Computed values

- BiY<sub>6</sub>Mg<sub>5</sub> (space group Immm, #71), neutral Y vacancy (next to 1 Bi, 7 Mg and 6 Y), 24-atom cell, μ<sub>i</sub> = μ<sub>i</sub>(pure element): r2SCAN meta-GGA defect formation energy 1.61 eV
- CuNa<sub>2</sub>CsO<sub>2</sub> (space group I4/mmm, #139), neutral Na vacancy, 30-atom cell, μ<sub>i</sub> = μ<sub>i</sub>(pure element): HSE06 hybrid DFT (remark: doubtful: it includes the strain energy of another functional's geometry) defect formation energy 2.65 eV
- AlZnCu<sub>2</sub>Te<sub>4</sub> (space group I-42m, #121), neutral Al vacancy, 32-atom cell, μ<sub>i</sub> = μ<sub>i</sub>(pure element): r2SCAN meta-GGA defect formation energy 2.94 eV
- Ga8PAs7 (space group Cmm2), neutral As-on-Ga antisite (site 4 of 4), 32-atom cell, from the pure elements: SevenNet-0 (machine-learned potential) defect formation energy 1.25 eV